Computed values

Formula, Space group, System, Functional, Remark, Result
NbIr2Co, P4/mmm, -, PBEsol, -, N(E) within ~0.4 eV of EF 0.620 states/eV per atom
Zr2RhPt3Si4, P-4m2, "substitutional Sc on the Zr site (Sc_Zr), 1 in every 8 substituted", HSE06, doubtful: it includes the strain energy of another functional's geometry, ΔE_sub -0.15 eV
AlB6N4P3, R3m, -, r2SCAN+rVV10, doubtful: it includes the strain energy of another functional's geometry, formation enthalpy -0.58 eV/atom
Pt9ZnSn2, P4/mmm, "substitutional Bi on the Sn site (Bi_Sn), 1 in every 8 substituted", r2SCAN, -, ΔE_sub 1.33 eV